{"compound": "Si–N bond cleavage in Si(NH2)3-N(CH3)SiH3 (a cluster model of SiCN) by OH⁻ in aqueous solution", "system": "3 further explicit waters, etchant at 1 mol/L, associative path", "method": "r2SCAN-D4/SMD//B3LYP-D4", "remark": "this method missed its lab check; ωB97M-V's Si-N barriers are far below those from measured etch rates", "effective activation Gibbs energy at 25 °C (maximum rise above the lowest preceding minimum, reactants included) [kJ/mol]": 61.3, "decadic logarithm of the Eyring–Polanyi rate per bond in s⁻¹ at 25 °C with etchant at 1 mol dm⁻³": 2.0}
{"compound": "Si–Ge bond cleavage in SiH2(OH)-Ge(GeH3)3 (a cluster model of SiGe) by HF2⁻ in aqueous solution", "system": "3 further explicit waters, etchant at 1 mol/L, associative path", "method": "PBE0-D3(BJ)/SMD//B3LYP-D4", "remark": "this method missed its lab check; ωB97M-V's barriers for Ge and SiGe are far above those from measured etch rates", "effective activation Gibbs energy at 25 °C (maximum rise above the lowest preceding minimum, reactants included) [kJ/mol]": 54.1, "decadic logarithm of the Eyring–Polanyi rate per bond in s⁻¹ at 25 °C with etchant at 1 mol dm⁻³": 3.3}
{"compound": "aqueous cleavage of the Ge-H bond of GeH(GeH3)2-H (a cluster model of germanium) by HF with H3O⁺", "system": "3 further explicit waters, etchant at 1 mol/L, its parts already together, direct path with no adduct", "method": "r2SCAN-D4/SMD//B3LYP-D4", "remark": "this method missed its lab check; ωB97M-V's barriers for Ge and SiGe are far above those from measured etch rates", "effective activation Gibbs energy at 25 °C (maximum rise above the lowest preceding minimum, reactants included) [kJ/mol]": 121.1, "log10 of the Eyring rate constant per bond (s⁻¹) at 25 °C and 1 M preassociated etchant": -8.4}
{"compound": "In–Sb bond oxidation in In(OH)2(H2O)-SbH2 (InSb cluster model) by aqueous H2O2", "system": "3 further explicit waters, etchant at 1 mol/L, an alternative to the lowest path found, multistep oxidation", "method": "PBE0-D3(BJ)/SMD//B3LYP-D4", "remark": "this method missed its lab check; the metal has fewer neighbors than in many solids, so may react far more easily than its film; the metal may hold too few waters; ωB97M-V's barriers on metals are below measured ones", "effective activation Gibbs energy at 25 °C (maximum rise above the lowest preceding minimum, reactants included) [kJ/mol]": 101.3}
{"compound": "H3PO4-promoted aqueous hydrolysis of the B–O bond in the borosilicate glass model cluster B(OH)F–OSi(OH)3", "system": "3 further explicit waters, etchant at 1 mol/L, associative path", "method": "PBE0-D3(BJ)/SMD//B3LYP-D4", "remark": "this method missed its lab check", "ΔG‡ at 25 °C (maximum rise in G from the reactants or any prior on- or off-path minimum) [kJ/mol]": 54.2, "decadic logarithm of the Eyring–Polanyi rate per bond in s⁻¹ at 25 °C with etchant at 1 mol dm⁻³": 3.3}
{"compound": "Si–Cl cleavage of SiCl2(OH)-Cl by F⁻ (in water)", "system": "3 further explicit waters, etchant at 1 mol/L, an alternative to the lowest path found, associative path", "method": "ωB97M-V/SMD//B3LYP-D4", "remark": "this method missed its lab check", "effective activation Gibbs energy at 25 °C (maximum rise above the lowest preceding minimum, reactants included) [kJ/mol]": 45.2}
{"compound": "cleavage of the Si–Si bond in the Si cluster model Si(OH)3-SiH2OH by aqueous F⁻", "system": "3 further explicit waters, etchant at 1 mol/L, associative path", "method": "DLPNO-CCSD(T)/CBS//B3LYP-D4 plus ωB97M-V/SMD solvation", "remark": "this method missed its lab check; a lower path may exist", "effective activation Gibbs energy at 25 °C (maximum rise above the lowest preceding minimum, reactants included) [kJ/mol]": 62.9, "decadic logarithm of the Eyring–Polanyi rate per bond in s⁻¹ at 25 °C with etchant at 1 mol dm⁻³": 1.8}
{"compound": "the aqueous cleavage of the Ti-N bond of Ti(OH)3-NHTi(OH)3 (a cluster model of the oxidised surface of a nitride of Ti) by HF", "system": "3 further explicit waters, etchant at 1 mol/L, a path on which the metal first binds the new group", "method": "ωB97M-V/C-PCM//B3LYP-D4", "remark": "this method missed its lab check; the metal has fewer neighbors than in many solids, so may react far more easily than its film; the metal may hold too few waters; ωB97M-V's barriers on metals are below measured ones; forms with a further bridge, which can be much lower, were left out", "effective activation Gibbs energy at 25 °C (maximum rise above the lowest preceding minimum, reactants included) [kJ/mol]": 13.2, "decadic logarithm of the Eyring–Polanyi rate per bond in s⁻¹ at 25 °C with etchant at 1 mol dm⁻³": 10.5}
{"compound": "Si-O bond-breaking step in wet etching of Al silicate by aqueous HF plus H3O⁺ (cluster model Si(OH)3-OAl(OH)2(H2O))", "system": "3 further explicit waters, etchant at 1 mol/L, its parts already together, associative path", "method": "r2SCAN-D4/SMD//B3LYP-D4", "remark": "this method missed its lab check; the metal has fewer neighbors than in many solids, so may react far more easily than its film; the metal may hold too few waters; forms with a further bridge, which can be much lower, were left out", "effective activation Gibbs energy at 25 °C (maximum rise above the lowest preceding minimum, reactants included) [kJ/mol]": 53.5, "log10 of the Eyring rate constant per bond (s⁻¹) at 25 °C and 1 M preassociated etchant": 3.4}
{"compound": "Si-O hydrolysis aided by H2PO4⁻ (aqueous, SiO2 modeled as the cluster SiF3-OSi(OH)3)", "system": "3 further explicit waters, etchant at 1 mol/L, associative path", "method": "ωB97M-V/C-PCM//B3LYP-D4", "remark": "this method missed its lab check; a lower path may exist", "effective activation Gibbs energy at 25 °C (maximum rise above the lowest preceding minimum, reactants included) [kJ/mol]": 56.2, "decadic logarithm of the Eyring–Polanyi rate per bond in s⁻¹ at 25 °C with etchant at 1 mol dm⁻³": 3.0}
{"compound": "the aqueous cleavage of the Si-N bond of Si(NH2)2(OH)-NHSiH3 (a cluster model of silicon nitride) by water (helped by acetic acid)", "system": "3 further explicit waters, etchant at 1 mol/L, associative path", "method": "r2SCAN-D4/SMD//B3LYP-D4", "remark": "this method missed its lab check; probably overstates the barrier, as another protonated group would leave first; ωB97M-V's Si-N barriers are far below those from measured etch rates", "effective activation Gibbs energy at 25 °C (maximum rise above the lowest preceding minimum, reactants included) [kJ/mol]": 37.1, "decadic logarithm of the Eyring–Polanyi rate per bond in s⁻¹ at 25 °C with etchant at 1 mol dm⁻³": 6.3}
{"compound": "Si–H bond breaking by F⁻ attack on Si(GeH3)F2-H in water (cluster model for SiGe)", "system": "3 further explicit waters, etchant at 1 mol/L, associative path", "method": "r2SCAN-D4/SMD//B3LYP-D4", "remark": "this method missed its lab check", "effective activation Gibbs energy at 25 °C (maximum rise above the lowest preceding minimum, reactants included) [kJ/mol]": 66.6, "decadic logarithm of the Eyring–Polanyi rate per bond in s⁻¹ at 25 °C with etchant at 1 mol dm⁻³": 1.1}
{"compound": "aqueous-phase silicon–nitrogen bond scission by two HF in silicon nitride modeled as the Si(NHSiH3)2(OH)-NHSiH3 cluster", "system": "3 further explicit waters, etchant at 1 mol/L, its parts already together, associative path", "method": "ωB97M-V/SMD//B3LYP-D4", "remark": "this method missed its lab check; ωB97M-V's Si-N barriers are far below those from measured etch rates", "effective activation Gibbs energy at 25 °C (maximum rise above the lowest preceding minimum, reactants included) [kJ/mol]": 39.6, "log10 of the Eyring rate constant per bond (s⁻¹) at 25 °C and 1 M preassociated etchant": 5.9}
{"compound": "the aqueous oxidation of the Si-Si bond of Si(SiH3)2F-SiH3 (a cluster model of silicon) by H2O2", "system": "3 further explicit waters, etchant at 1 mol/L, multistep oxidation", "method": "PBE0-D3(BJ)/SMD//B3LYP-D4", "remark": "this method missed its lab check", "effective activation Gibbs energy at 25 °C (maximum rise above the lowest preceding minimum, reactants included) [kJ/mol]": 64.4, "decadic logarithm of the Eyring–Polanyi rate per bond in s⁻¹ at 25 °C with etchant at 1 mol dm⁻³": 1.5}
{"compound": "SiHF2-SiH3 + HO2⁻ reaction in water (Si–Si bond oxidation, silicon cluster model)", "system": "3 further explicit waters, etchant at 1 mol/L, an alternative to the lowest path found, multistep oxidation", "method": "r2SCAN-D4/SMD//B3LYP-D4", "remark": "this method missed its lab check; rough, as a constrained structure stands in for a saddle", "effective activation Gibbs energy at 25 °C (maximum rise above the lowest preceding minimum, reactants included) [kJ/mol]": 71.3}
{"compound": "acid hydrolysis of the Si-O bond in Si(OH)3-OH by aqueous H3O⁺", "system": "3 further explicit waters, etchant at 1 mol/L, an alternative to the lowest path found, associative path", "method": "DLPNO-CCSD(T)/CBS//B3LYP-D4 plus ωB97M-V/SMD solvation", "remark": "this method missed its lab check; probably too high, as the hydronium must stay beside the bond", "effective activation Gibbs energy at 25 °C (maximum rise above the lowest preceding minimum, reactants included) [kJ/mol]": 78.3}
{"compound": "the aqueous cleavage of the Si-H bond of SiH(SiH3)2-H (a cluster model of silicon) by water", "system": "2 further explicit waters, in pure water, direct path with no adduct", "method": "DLPNO-CCSD(T)/CBS//B3LYP-D4 plus ωB97M-V/SMD solvation", "remark": "this method missed its lab check", "effective activation Gibbs energy at 25 °C (maximum rise above the lowest preceding minimum, reactants included) [kJ/mol]": 159.7, "log10 of the pseudo-first-order Eyring rate constant per bond in s⁻¹ at 25 °C in pure water": -15.2}
{"compound": "aqueous cleavage of the Si-F bond of SiF3-F by HO2⁻ (keeping its O-O bond)", "system": "3 further explicit waters, etchant at 1 mol/L, an alternative to the lowest path found, associative path", "method": "r2SCAN-D4/SMD//B3LYP-D4", "remark": "this method missed its lab check; rough, as a constrained structure stands in for a saddle", "effective activation Gibbs energy at 25 °C (maximum rise above the lowest preceding minimum, reactants included) [kJ/mol]": 61.6}
{"compound": "the aqueous oxidation of the Al-Sb bond of Al(OH)2(H2O)-SbH2 (a cluster model of AlSb) by Br2", "system": "3 further explicit waters, etchant at 1 mol/L, one-step oxidation", "method": "ωB97M-V/SMD//B3LYP-D4", "remark": "this method missed its lab check; the metal has fewer neighbors than in many solids, so may react far more easily than its film; the metal may hold too few waters; ωB97M-V's barriers on metals are below measured ones", "effective activation Gibbs energy at 25 °C (maximum rise above the lowest preceding minimum, reactants included) [kJ/mol]": 28.7, "decadic logarithm of the Eyring–Polanyi rate per bond in s⁻¹ at 25 °C with etchant at 1 mol dm⁻³": 7.8}
{"compound": "neutral Ga–P bond hydrolysis in Ga(OH)2(H2O)–PH2 (GaP cluster model) in water", "system": "2 further explicit waters, in pure water, hydrolysis", "method": "PBE0-D3(BJ)/SMD//B3LYP-D4", "remark": "this method missed its lab check; the metal has fewer neighbors than in many solids, so may react far more easily than its film; the metal may hold too few waters; ωB97M-V's barriers on metals are below measured ones", "effective activation Gibbs energy at 25 °C (maximum rise above the lowest preceding minimum, reactants included) [kJ/mol]": 57.8, "log10 of the pseudo-first-order Eyring rate constant per bond in s⁻¹ at 25 °C in pure water": 2.7}
{"compound": "aqueous cleavage of the Si-O bond of Si(OH)-O at a corner of the prism Si6O9, on the edge between its two triangles, whose other corners bear H (a cluster model of SiO2) by water (helped by H3PO4)", "system": "3 further explicit waters, etchant at 1 mol/L, associative path", "method": "PBE0-D3(BJ)/SMD//B3LYP-D4", "remark": "this method missed its lab check", "effective activation Gibbs energy at 25 °C (maximum rise above the lowest preceding minimum, reactants included) [kJ/mol]": 95.2, "decadic logarithm of the Eyring–Polanyi rate per bond in s⁻¹ at 25 °C with etchant at 1 mol dm⁻³": -3.9}
{"compound": "Si–O scission (cluster: Si(CH3)(OH)2-OSiH3, model for: low-k OSG, etchant: NH3, solvent: water)", "system": "3 further explicit waters, etchant at 1 mol/L, associative path", "method": "PBE0-D3(BJ)/SMD//B3LYP-D4", "remark": "this method missed its lab check", "effective activation Gibbs energy at 25 °C (maximum rise above the lowest preceding minimum, reactants included) [kJ/mol]": 106.2, "decadic logarithm of the Eyring–Polanyi rate per bond in s⁻¹ at 25 °C with etchant at 1 mol dm⁻³": -5.8}
{"compound": "the aqueous cleavage of the Si-N bond of Si(OSiH3)(NH2)2-NHSiH3 (a cluster model of silicon oxynitride) by H3PO4", "system": "3 further explicit waters, etchant at 1 mol/L, associative path", "method": "LC-ωPBE-D3(BJ)/SMD//B3LYP-D4", "remark": "this method missed its lab check; probably overstates the barrier, as another protonated group would leave first; ωB97M-V's Si-N barriers are far below those from measured etch rates", "effective activation Gibbs energy at 25 °C (maximum rise above the lowest preceding minimum, reactants included) [kJ/mol]": 39.7, "decadic logarithm of the Eyring–Polanyi rate per bond in s⁻¹ at 25 °C with etchant at 1 mol dm⁻³": 5.8}
{"compound": "Sn–O bond cleavage in Sn(OH)3-OSn(OH)3 (a cluster model of SnO2) by HF2⁻ in aqueous solution", "system": "1 further explicit water, etchant at 1 mol/L, a path on which the metal first binds the new group", "method": "LC-ωPBE-D3(BJ)/SMD//B3LYP-D4", "remark": "this method missed its lab check; the metal has fewer neighbors than in many solids, so may react far more easily than its film; the metal may hold too few waters; with so few waters the separated reactants lie too high, so the etchant seems too reactive; ωB97M-V's barriers on metals are below measured ones; forms with a further bridge, which can be much lower, were left out", "effective activation Gibbs energy at 25 °C (maximum rise above the lowest preceding minimum, reactants included) [kJ/mol]": 45.3, "decadic logarithm of the Eyring–Polanyi rate per bond in s⁻¹ at 25 °C with etchant at 1 mol dm⁻³": 4.9}